First-principles data

DFT (PBEsol) run on Te substituting for Cu at the Σ5 (210)[001] symmetric tilt grain boundary in fcc Cu, one Te atom per 0.14 nm² of boundary, pulled along its normal at 0 K with the lateral lattice held, 30-site bicrystal 3.6 Å across at its narrowest with boundaries 12 Å apart, strain counted from the clean bicrystal's length, tension positive (remark: not fully relaxed) finished: σ_nn(ε = 21%) = 7.2 GPa, σ_nn(ε = 24%) = 7.7 GPa